First-principles data

amorphous HfO2 with 6.7 OH per nm², reaction O-H* + HfCp(NMe2)3 → O-Hf(C5H5)(NMe2)2* + HNMe2 (HfCp(NMe2)3 = (cyclopentadienyl)tris(dimethylamido)hafnium) at a full inhibitor layer of aniline (bound by aniline + OH* → C6H6N* + H2O; 4.2 per nm²), 1.19 nm² cell by ωB97M-V//r²SCAN+rVV10 (remark: not checked against measurements; a surface atom is drawn up, over an unknown barrier; an unconfirmed saddle; one patch of a glass that a learned potential made) -> ETS − E(separated reactants) 1.53 eV, activation barrier from the adsorbed state 2.37 eV, ΔETS = ETS(with inhibitor) − ETS(without inhibitor), best site on each surface 3.33 eV
hafnon (HfSiO4), oxygen vacancy, charge +1, spin 1/2, about Cs symmetry, nucleus: Hf with 7 O at 2.02 to 2.26 Å, 3.74 Å from the atom with the most spin by HSE06 (remark: this charge is never the stable one) -> local spin population from Voronoi analysis 0.070 electrons, atomic s spin population ρs (PAW sphere) 0.001 electrons, Np↑ − Np↓ in the atom's PAW sphere 0.002 electrons, d contribution to the site's PAW-sphere spin magnetisation 0.020 electrons
4H-SiC, nickel substitutional on silicon, hexagonal Si site, spin moment 2 μB in charge state 0 and 3 μB in charge state -1 by DD-r²SCAN -> (0/-1) CTL above the VBM 0.96 eV, (0/-1) CTL below the CBM 2.54 eV
Ga2O3 in the amorphous phase, O atom (bonded to 4 Ga at 1.88 to 2.15 Å), no defects, quench #3 by HSE06 on r²SCAN geometries (remark: such values missed their lab check; a learned potential made the glass) -> ¹⁷O quadrupolar coupling constant C_Q 3.18 MHz